Simulation summary

Sn₂CuAu (P3m1, no. 156), Sn-site In (InSn) (site 4 of 8), 1 of 24 replaced by r2SCAN → unit-cell parameter a 4.251 Å, unit-cell parameter c 21.12 Å, average bond length at the dopant site (6 nearest neighbors) 2.796 Å, volume change per atom -0.139 %
MnTe2 (Pa-3) by PBEsol → unit-cell parameter a 6.291 Å
Nb₂O₅ (P-1, no. 2), Nb-site Ni (NiNb), 1 of 8 replaced by r2SCAN → unit-cell parameter a 3.848 Å, cell length b 3.958 Å, unit-cell parameter c 6.631 Å, average bond length at the dopant site (6 nearest neighbors) 1.896 Å, volume change per atom -1.686 %
GeSi₆C (Amm2, no. 38), Ge-site Sb (SbGe), 1 of 4 replaced by r2SCAN → unit-cell parameter a 3.707 Å, cell length b 7.452 Å, unit-cell parameter c 10.42 Å, average bond length at the dopant site (4 nearest neighbors) 2.499 Å, volume change per atom 1.599 %